Calculations on an O atom (bonded to 3 In and 1 Ga; to 3 In without the defect; 3.73 Å from the defect) at interstitial H (charge +1; as a hydroxyl; nearest metals Ga at 2.4 Å, Ga at 2.4 Å, In at 2.8 Å, In at 2.9 Å and Ga at 3.0 Å) in indium gallium oxide (amorphous, 1 In per 1 Ga) with LAK on r2SCAN geometries (remark: such values missed their lab check; a learned potential made the glass; includes a lasting rearrangement of the glass; the sign means little, as η is near 1) yield a C_Q (e²qQ/h) of ¹⁷O of 2.11 MHz.
With LAK on r2SCAN geometries, we obtain for an O atom (bonded to 1 In and 2 Ga; 3.94 Å from the defect) at an O vacancy holding two H (charge 0; as two H on metals; the missing O was bonded to 1 In and 2 Ga; nearest metals Ga at 2.0 Å, Ga at 2.2 Å, In at 2.3 Å, Ga at 2.8 Å and Ga at 3.5 Å) in indium gallium oxide (amorphous, 1 In per 2 Ga) (remark: such values missed their lab check; a learned potential made the glass) a C_Q (e²qQ/h) of ¹⁷O of 4.07 MHz.
Calculations on an O atom (bonded to 4 In; 3.16 Å from the defect) at an O vacancy holding one H (charge +1; as H on metal; the missing O was bonded to 3 In; nearest metals In at 2.0 Å, In at 2.3 Å, In at 2.4 Å, In at 3.1 Å and In at 3.2 Å) in indium zinc oxide (amorphous, 2 In per 1 Zn) with r²SCAN (remark: such values missed their lab check; a learned potential made the glass; the structure isn't a minimum in HSE06) yield a C_Q (e²qQ/h) of ¹⁷O of 3.23 MHz and a η_Q of 0.43.
With LAK on r2SCAN geometries, we obtain for an O atom (bonded to 1 In and 3 Zn at 2.00 to 2.05 Å) in amorphous multicomponent oxide with In, Ga and Zn cations in a mole ratio of 1:1:4 (defect-free, quenched sample 5) (remark: such values missed their lab check; a learned potential made the glass; the sign means little, as η is near 1) a C_Q (e²qQ/h) of ¹⁷O of -3.05 MHz.